| Compound | Symmetry | System | Functional | Remark | Result |
|---|---|---|---|---|---|
| gas-phase ligand exchange Cu(P(CH3)3)(acac) + BH3 → CuH(P(CH3)3) + BH2OC(CH3)(CHC(CH3)(O)) | - | acac: acetylacetonate | transition-state theory with Eckart tunneling on r2SCAN-D4//ωB97X-D3(BJ) | not checked against measurements | log10 of the rate constant in cm³ molecule⁻¹ s⁻¹ (100 °C, high-pressure limit) -17.4; log10 of the rate constant in cm³ molecule⁻¹ s⁻¹ (200 °C, high-pressure limit) -16.6; log10 of the rate constant in cm³ molecule⁻¹ s⁻¹ (300 °C, high-pressure limit) -16.1; log10 of the rate constant in cm³ molecule⁻¹ s⁻¹ (400 °C, high-pressure limit) -15.8 |
| clean In0.5Ga0.5As(110) | - | O atom (bonded to Ru, and to 2 In of the surface) of intact adsorbed RuO4, adsorbed at an areal density of 0.69/nm² | r2SCAN+rVV10 | the alloy is an ordered stand-in; a bond of the surface opens | bond length O-Ru 1.92 Å; shortest bond length O-In (to the surface) 2.14 Å; longest bond length O-In (to the surface) 2.18 Å; height above the adsorbate-free surface's top heavy atom -0.8 Å |
| sapphire (Al2O3) | - | nitrogen atom occupying an oxygen lattice site adjacent to an yttrium atom occupying an aluminum lattice site (N_O–Y_Al), charge 0, spin 1/2, about C1 symmetry, nucleus: Al with 5 O at 1.86 to 2.01 Å and 1 N at 1.99 Å, 1.99 Å from the atom with the most spin | DD-PBE0 on HSE06 geometries | - | quadrupole coupling eQVzz/h of ²⁷Al -4.75 MHz; net spin on the atom (in its Voronoi cell) 0.000 electrons |
| β-Ga2O3 | C2/m | Al on Ga's site next to Ca on Ga's site, charge +1, spin 1, on the Ga site with 6 O at a mean 2.00 Å and the Ga site with 6 O at a mean 2.00 Å, about C1 symmetry, nucleus: O with 2 Ga at 1.87 to 1.88 Å and 1 Al at 1.90 Å, 5.41 Å from the atom with the most spin | DD-PBE0 on HSE06 geometries | - | isotropic ¹⁷O hyperfine coupling a -8.45 MHz; axial ¹⁷O hyperfine coupling b (A∥ = a + 2b) -6.69 MHz; quadrupole coupling eQVzz/h of ¹⁷O 5.82 MHz; net spin on the atom (in its Voronoi cell) 0.075 electrons |
| solid Os(C5Me5)(C11H11) (C11H11 has SMILES Cc1ccc(C)[c-]2cccc12) | - | molecular crystal, space group P21/c, Z = 4 in the primitive cell, hypothetical structure based on the Ru analogue | rev-vdW-DF2 | - | density 1.839 g/cm³; lattice constant along the unique axis 13.960 Å |
| dissociation of adsorbed O2 into 2 adsorbed O atoms on Rh(111) at an O precoverage of 9.9 nm⁻² | - | in-plane cell area 1.01 nm² | harmonic transition-state theory on RPBE//rev-vdW-DF2 | the layer rearranges into a higher form than its reference, and a lower one may exist; the search may have missed a lower arrangement of the layer | log10 of the backward rate constant in s⁻¹ (300 °C, per site at unit coverages) -2.8 |
| Ir(acac)3 adsorbed on Ir(111) precovered with 3.7 NH per nm² | - | 1.61 nm² cell, acac: acetylacetonate | rev-vdW-DF2 | the layer has a lower arrangement that the search missed; the search may have missed a lower arrangement of the layer | shortest bond from adsorbate C to surface Ir 2.17 Å; shortest bond from adsorbate O to surface Ir 2.13 Å; longest C-O bond length within the adsorbate 1.44 Å |
| the gas-phase ligand exchange TaI5 + BCl3 → TaClI4 + BCl2I | - | - | transition-state theory with Eckart tunneling on ωB97M-V//ωB97X-D3(BJ) | not checked against measurements | log10 of the rate constant in cm³ molecule⁻¹ s⁻¹ (100 °C, high-pressure limit) -17.1; log10 of the rate constant in cm³ molecule⁻¹ s⁻¹ (200 °C, high-pressure limit) -16.7; log10 of the rate constant in cm³ molecule⁻¹ s⁻¹ (300 °C, high-pressure limit) -16.4; log10 of the rate constant in cm³ molecule⁻¹ s⁻¹ (400 °C, high-pressure limit) -16.2 |
| amorphous In-Ga-Zn oxide (In:Ga:Zn = 1:3:6) | - | Zn atom (bonded to 3 O; to 4 O without the defect; 1.77 Å from the defect) at an O vacancy (charge 0; the missing O was bonded to 4 Zn; nearest metals Zn at 1.6 Å, Zn at 1.8 Å, Zn at 1.8 Å, Zn at 2.9 Å and Zn at 3.1 Å) | DFT-r2SCAN | such values missed their lab check; a learned potential made the glass | quadrupole coupling C_Q of ⁶⁷Zn 22.7 MHz; field-gradient asymmetry η 0.28 |
| F on O's site in amorphous In-Ga-Zn oxide (In:Ga:Zn = 4:1:1) | - | at an O site originally bonded to Zn at 1.96 Å, In at 2.09 Å, In at 2.14 Å, In at 2.20 Å | DFT-HSE06 | a learned potential made the glass; not checked against measurements; one site in one model | Fermi level, counted upwards from the conduction band minimum, at which the ion takes two electrons and parts into a neutral O vacancy and a distant ion (charge +1) 0.86 eV |
| monoclinic O2Zr | No. 14 | chlorine atom occupying an oxygen lattice site adjacent to a silicon atom occupying a zirconium lattice site (Cl_O–Si_Zr), charge +1, on the O site with 3 Zr at 2.05 to 2.16 Å, atom: O with 1 Si at 1.71 Å and 3 Zr at 2.14 to 2.32 Å, 1.7 Å from the defect | DFT-r2SCAN | - | Bader charge of O (ground state) -1.48 e; change in the Bader charge of O (from the perfect crystal) -0.12 e |
| diamond cubic Si | No. 227 | substitutional rhodium dopant (Rh_Si), neutral charge state, 1 unpaired electron, defect concentration 1 × 10²⁰ cm⁻³ | PBEsol (partly with r2SCAN force constants) + T-matrix and Boltzmann transport | the same calculation in r2SCAN missed its lab check; leaves out scattering by the defect's spin or reorientation; rough, as its electronic state depends on the k-points | lattice thermal conductivity at 300 K (with only the defect's mass change) 70.7 W/(m K); lattice thermal conductivity at 300 K (with only the defect's force-constant change) 53.4 W/(m K) |
| amorphous Ga-Zn oxide (Ga:Zn = 1:2) | - | O atom (neighbours Ga at 1.88 Å (which has 4 O), Zn at 1.97 Å (4 O), Zn at 2.02 Å (4 O), Zn at 2.42 Å (5 O)), defect-free, quenched sample 7 | HSE06 ΔSCF on r2SCAN geometries | not checked against measurements; a learned potential made the glass | core-level O 1s binding-energy shift (relative to its element's mean in the defect-free film) -0.27 eV |
| rutile GeO2 | - | iridium atom occupying a germanium lattice site (Ir_Ge), net spin moment: 1 μB for charge 0, 0 μB for charge -1 | DFT-HSE06 | such barriers missed their lab check, and real ones can be far lower | classical capture barrier from the configuration-coordinate curves (electron capture at charge 0) 0.02 eV; Marcus capture barrier (electron capture at charge 0) 0.02 eV; classical capture barrier from the configuration-coordinate curves (hole capture at charge -1) 1.44 eV; Marcus capture barrier (hole capture at charge -1) 1.39 eV |
| bare germanium (001) surface with a 2×1 reconstruction | - | band of the bend of GeH bonded to three Ge (2 modes per cell) at the reacting site after the step SiH3CH3(g) → SiH2CH3* + H* (at the two atoms of one dimer (bare Ge and bare Ge)), in-plane cell area of 2.6 nm² | DFT-PBEsol | not checked against measurements; the product may have lower forms; rough, from few k-points | infrared intensity (per cell, summed over both in-plane directions) 970 km/mol |
| a free-standing (100) film of 6 cation layers cut from antipolar orthorhombic (Pbca) Hf0.5Zr0.5O2 | - | indexed on a 10.0 × 5.2 × 5.1 Å cell, Hf and Zr in alternate planes, with 2 HCl taken up on each face per 27 Å² cell | r2SCAN+rVV10 | not checked against measurements; the bare film is only metastable | energy change from the bare film (per HCl taken up, negative if favorable) -2.050 eV |
| amorphous In-Ga-Zn-O (In:Ga:Zn = 1:3:2) | - | O atom (of a hydroxyl; neighbours Ga at 1.87 Å (which has 4 O), In at 2.20 Å (5 O); H at 0.975 Å; 0.97 Å from the defect) at interstitial H (charge +1; as a hydroxyl; nearest metals Ga at 2.4 Å, In at 2.6 Å, Ga at 2.7 Å, Zn at 2.9 Å and Ga at 3.2 Å) | r2SCAN with half a core hole | such values missed their lab check; a learned potential made the glass | shift of the onset of the O K-edge absorption (relative to the same atom without the defect) 2.46 eV; shift of the centroid of the O K-edge absorption (relative to the same atom without the defect) 1.61 eV |
| Si–N bond-breaking reaction of the SiCN model cluster Si(CH3)3-NHSiH3 with HF and H3PO4 in water | - | 3 additional explicit water molecules, 1 M preassociated etchant, direct pathway without adduct formation | ωB97M-V/SMD//B3LYP-D4 | this method missed its lab check | electronic energy of the reactant complex relative to the separated reactants -57.1 kJ/mol; electronic energy of the transition state relative to the separated reactants (Si-F forms, Si-N breaks and H transfer) -35.4 kJ/mol; electronic energy of the product complex relative to the separated reactants -109.6 kJ/mol |
| low-cristobalite SiO2(101) with 4.9 single silanol groups per square nanometre | - | reaction O-V(NMe2)3* → O-V(NMe2)(NMeCH2)* + HNMe2 (hydrogen transfer between ligands; following O-H* + V(NMe2)4 → O-V(NMe2)3* + HNMe2; the grafted V is bonded to one O of the surface), A = 1.63 nm² per surface cell | rev-vdW-DF2//r2SCAN+rVV10 | not checked against measurements; the initial surface has a lower form; the reference surface isn't in its lowest form | reaction energy (to the separated products) 1.45 eV; reaction energy (to the adsorbed products, before desorption) 0.53 eV |
| amorphous In-Ga-Zn oxide (In:Ga:Zn = 2:1:3) | - | Zn atom (bonded to 5 O; 3.51 Å from the defect) at an O vacancy (charge 0; the missing O was bonded to 2 In and 1 Zn; nearest metals In at 1.7 Å, In at 2.2 Å, Zn at 2.4 Å, In at 3.0 Å and In at 3.1 Å) | DFT-r2SCAN | such values missed their lab check; a learned potential made the glass | quadrupole coupling C_Q of ⁶⁷Zn 7.2 MHz; field-gradient asymmetry η 0.33 |
| Si–N bond cleavage by aqueous H2F3⁻ in the silicon nitride cluster model Si(NH2)F2-NHSiH3 | - | with 3 extra explicit water molecules and 1 M etchant, via an associative route | ωB97M-V/C-PCM//B3LYP-D4 | this method missed its lab check | Gibbs energy of the reactant complex relative to the separated reactants (25 °C) 33.2 kJ/mol; Gibbs energy of the first transition state relative to the separated reactants (Si-F forms and H transfer, 25 °C) 44.5 kJ/mol; Gibbs energy of the first intermediate relative to the separated reactants (adduct, 25 °C) 12.9 kJ/mol; Gibbs energy of the second transition state relative to the separated reactants (3 H transfers, 25 °C) 25.4 kJ/mol; Gibbs energy of the second intermediate relative to the separated reactants (adduct, 25 °C) -39.4 kJ/mol; Gibbs energy of the third transition state relative to the separated reactants (Si-O forms, 25 °C) -9.3 kJ/mol |
| BN | No. 216 | antisite boron on the nitrogen sublattice (B_N), charge 0, spin 1, about Cs symmetry, nucleus: B with 3 N at 1.53 to 1.55 Å and 1 B at 1.73 Å, 1.73 Å from the atom with the most spin, mean of 2 alike | DFT-HSE06 | the ground state is unsure; in a test radical the isotropic part was over 25% off the all-electron value | principal ¹¹B hyperfine value (smallest in size) 34.1 MHz; principal ¹¹B hyperfine value (middle in size) 34.6 MHz; principal ¹¹B hyperfine value (largest in size) 75.4 MHz; core-polarization part of the isotropic ¹¹B hyperfine coupling -14.2 MHz |
| pristine (0001) facet of Ti | - | ordered monolayer of the amine C18H39N (R-NH2 → RNH2*, R = octadecyl), 5.39 molecules/nm², 2 per cell | rev-vdW-DF2 | not checked against measurements; r2SCAN+rVV10's magnetism here may be an artefact; without spin, though the layer may be magnetic | reaction energy per molecule (from the uncoated surface and the gas, negative if favourable) -2.45 eV; reaction energy per area (from the uncoated surface and the gas, negative if favourable) -13.2 eV/nm² |
| Si3≡Si• center with its central Si replaced by N near the interface between Si2N2O and Si(001) | - | d_int = 1.0 Å (in Si, from interface #2) | DFT-r2SCAN | one site in one model; one charge is only metastable; the same calculation in HSE06 missed its lab check | transition level above valence band of Si (0/-1) 0.86 eV; transition level above valence band of Si (-1/-2) 1.19 eV |